{"formula": "substrate-free ZrO2 film with a thickness of 3 cation layers, cut parallel to the (001) plane of the polar Pca21 crystal", "case": "polar c axis, F⁻ adsorption on the positive face and F-for-O substitution on the negative face, 1 of each per 27 Å² surface cell", "xc": "r2SCAN+rVV10", "remark": "not checked against measurements; rough, as the bare film leaves this phase", "reaction energy per pair of surface charges added to the bare film, consuming HF and releasing H2O (negative = favorable) [eV]": -1.665}
{"formula": "free-standing (110) slab of tetragonal (P42/nmc) HfO2 with 6 cation layers", "case": "indices for (a, b, c) = (3.6, 3.6, 5.2) Å, 2 NH3(ads) per 26 Å² on each side", "xc": "LDA on r2SCAN+rVV10 geometries", "remark": "not checked against measurements; the film left that phase as it relaxed, and what it became depends on the search; the phase may yet survive in DFT; the bare film was held to its symmetry", "[E(slab + n NH3) − E(bare slab) − n E(NH3)]/n [eV]": -1.802}
{"formula": "substrate-free Hf0.5Zr0.5O2 film with a thickness of 8 cation layers, cut parallel to the (011) plane of the polar Pca21 crystal", "case": "[001] polar axis, Hf and Zr on alternating atomic planes, coverage per 37 Å² of 2 OH⁻ (positive face) and 2 H⁺ (negative face)", "xc": "one-shot HSE06 on r2SCAN+rVV10 orbitals and geometries", "remark": "not checked against measurements; includes the effect of the field from its faces' net charge; rough, as the bare film leaves this phase", "ΔE_rxn per pair of charges added to the faces (clean-slab reference, H2O consumed, exothermic if negative) [eV]": -0.432}